Computed values

[HSE06] Ga3NP2 (100) surface (I-4m2, No. 119), 5.5 Å thick: electron affinity = 4.44 eV
[HSE03] vanadium tin sulfide (V2Sn3S10) (C2/m, No. 12), two-dimensional structure, 2L (remark: doubtful: the cells may be in different spin or electronic states, so their differences needn't come from the stated change): largest spin moment on one atom = 1.169 μB
[PBEsol] ScTiPd2 (P4/mmm), (110) surface, 6.7 Å film: surface energy = 1.43 J/m²
[r2SCAN] Sc5Pd4Zn (P4/mmm), neutral Zn vacancy, 40-atom cell, from the pure elements: defect formation energy = 1.46 eV
[r2SCAN] cesium rhodium selenide (CsRhSe2) (R3m, No. 160), (11-20)-oriented surface, 5.8 Å thick: theoretical smallest direct gap = 0.146 eV
[r2SCAN] silver iron oxide (AgFeO2) (C2/c, No. 15), (001)-oriented surface, 7.4 Å thick (remark: doubtful): work function = 4.21 eV
[PBEsol] Sc5SiSe4 (I4/m): density of states within about 0.4 eV of the Fermi level = 0.461 states/eV per atom, shear modulus (Hill average) = 51.39 GPa, Young's modulus (Hill average) = 128.9 GPa, elastic constant C11 = 180.1 GPa, elastic constant C12 = 49.74 GPa, elastic constant C13 = 26.92 GPa
[SCAN+rVV10] Y3PTe2 (10-10) surface (P-3m1, No. 164), 7.1 Å thick: work function = 3.62 eV